{"compound": "hydroxylated low-quartz SiO2(0001) with 9.7 geminal Si-OH per nm²", "system": "etch step (*O)2Si(OH)2 + HCl(g) → (*O)2SiCl(OH) + H2O(g) (HCl replacing OH), 1.44 nm² cell", "method": "RPBE//r2SCAN+rVV10", "remark": "r2SCAN+rVV10 missed its lab check on barriers; the saddle may be that of another motion", "activation barrier (from the adsorbed state) [eV]": 1.30, "transition-state energy (relative to the separated reactants) [eV]": 1.28, "reverse barrier (from the adsorbed products) [eV]": 1.03}
{"compound": "hydrogen-terminated Si(111) surface", "system": "reaction GaCl3(g) + H* → GaCl2* + HCl(g) (exchange with a surface group; the two bonds swap partners) at a surface Si atom, 1.15 nm² cell", "method": "r2SCAN+rVV10", "remark": "not checked against measurements", "activation barrier (from the adsorbed state) [eV]": 1.30, "transition-state energy (relative to the separated reactants) [eV]": 0.74, "reverse barrier (from the adsorbed products) [eV]": 0.85, "overall barrier (largest rise from any state to a later one, desorption included) [eV]": 1.30}
{"compound": "(001)-(2×1) surface of Si0.5Ge0.5 strained to silicon (−2.0%), hydrogen-terminated away from the reaction site", "system": "reaction SiHCl3(g) → SiHCl2* + Cl* (dissociative adsorption) at the two atoms of one dimer (bare Si and bare Si), 2.36 nm² cell", "method": "rev-vdW-DF2//r2SCAN+rVV10", "remark": "r2SCAN+rVV10 missed its lab check on barriers; one random arrangement of the alloy", "activation barrier (from the adsorbed state) [eV]": 0.28, "transition-state energy (relative to the separated reactants) [eV]": -0.12, "reverse barrier [eV]": 2.08, "overall barrier (largest rise from any state to a later one) [eV]": 0.28}
{"compound": "TiN(100) (clean surface)", "system": "reaction [C5H7O2]* + WCl5 → Cl* + [C5H7O2]WCl4* at a full inhibitor layer of acetylacetone (enol) (bound by Hacac → C5H7O2* + ½ H2; 3.4 per nm²), 1.78 nm² cell", "method": "rev-vdW-DF2//r2SCAN+rVV10", "remark": "not checked against measurements; the adsorbed precursor is ionized, so this holds only at about one per cell", "activation barrier (from the adsorbed state) [eV]": 2.24}
{"compound": "bare Ru(0001)", "system": "reaction CH3S* → CH3* + S* at a full inhibitor layer of methanethiol (bound by MeSH → CH3S* + ½ H2; 6.3 per nm²), 1.57 nm² cell", "method": "optB88-vdW//r2SCAN+rVV10", "remark": "r2SCAN+rVV10 missed its lab check on layers' densities and losses", "activation barrier [eV]": 0.73}
{"compound": "clean Si0.75Ge0.25(001)-2×1, strained to the lattice of Si (−1.0%)", "system": "reaction PH3(g) → PH2* + H* (dissociative adsorption; PH2 goes to the Si atom and H to the Ge atom) at the two atoms of one dimer (bare Si and bare Ge), 2.36 nm² cell", "method": "RPBE//r2SCAN+rVV10", "remark": "r2SCAN+rVV10 missed its lab check on barriers; one random arrangement of the alloy", "activation barrier (from the adsorbed state) [eV]": 0.87, "transition-state energy (relative to the separated reactants) [eV]": 0.19, "reverse barrier [eV]": 1.37}
{"compound": "biaxially strained (+1.5%) clean Ge(001)-(2×1)", "system": "reaction Si2H6(g) → SiH3* + SiH3* (dissociative adsorption; the two halves go to facing atoms of two dimer rows) at whichever two nearby dimer atoms give the lowest path (bare Ge and bare Ge), 2.64 nm² cell", "method": "rev-vdW-DF2//r2SCAN+rVV10", "remark": "r2SCAN+rVV10 missed its lab check on barriers; a lower path may exist", "activation barrier (from the adsorbed state) [eV]": 0.98, "transition-state energy (relative to the separated reactants) [eV]": 0.54, "overall barrier (largest rise from any state to a later one) [eV]": 0.98}
{"compound": "hydroxylated monoclinic HfO2(001) surface with a bridging OH density of 7.6 nm⁻²", "system": "reaction O-H* + Hf(NMe2)4 → O-Hf(NMe2)3* + HNMe2 (first ligand exchange), 1.06 nm² cell", "method": "ωB97M-V//r2SCAN+rVV10", "remark": "r2SCAN+rVV10 missed its lab check on barriers; a barrierless path may exist; a lower path may exist; crowded by its periodic images", "activation barrier (from the adsorbed state) [eV]": 0.24, "transition-state energy (relative to the separated reactants) [eV]": -2.51, "reverse barrier (from the adsorbed products) [eV]": 0.40}
{"compound": "bare Pt(111)", "system": "reaction RuCpEt(CO)2 → Ru(C5H5)(CO)2* + Et* (RuCpEt(CO)2 = dicarbonyl(cyclopentadienyl)(ethyl)ruthenium), 1.07 nm² cell", "method": "RPBE//r2SCAN+rVV10", "remark": "r2SCAN+rVV10 missed its lab check on barriers; a lower path may exist; its electronic state is in doubt", "activation barrier (from the adsorbed state) [eV]": 0.97, "transition-state energy (relative to the separated reactants) [eV]": 1.15}
{"compound": "unpassivated clean AlN(10-10) surface", "system": "reaction Zn (adatom) + Al (top layer) → Zn (top layer) + Al (adatom) (an adatom's exchange into the top layer), 1.23 nm² cell", "method": "r2SCAN+rVV10", "remark": "not checked against measurements", "activation barrier [eV]": 2.25, "reverse barrier [eV]": 0.69}
{"compound": "a-Al2O3 with a surface OH coverage of 7.2 per nm²", "system": "reaction SiMe(NMe2)3 → SiMe(NMe2)2* + NMe2* (SiMe(NMe2)3 = tris(dimethylamino)(methyl)silane), 1.11 nm² cell", "method": "r2SCAN+rVV10", "remark": "this method missed its lab check on barriers; a lower path may exist; one patch of a glass that a learned potential made; the slab has a lower form", "activation barrier (from the adsorbed state) [eV]": 1.73, "transition-state energy (relative to the separated reactants) [eV]": 0.55}
{"compound": "hydroxylated (010) surface of β-Ga2O3 with terminal and bridging OH densities of 5.8 and 5.8 nm⁻², respectively", "system": "reaction O-H* + AlMe2(OiPr) → O-AlMe(OiPr)* + CH4 (first ligand exchange), 1.37 nm² cell", "method": "HSE06-D3(BJ)//r2SCAN+rVV10", "remark": "r2SCAN+rVV10 missed its lab check on barriers", "activation barrier (from the adsorbed state) [eV]": 0.70, "transition-state energy (relative to the separated reactants) [eV]": -1.46, "reverse barrier (from the adsorbed products) [eV]": 2.27}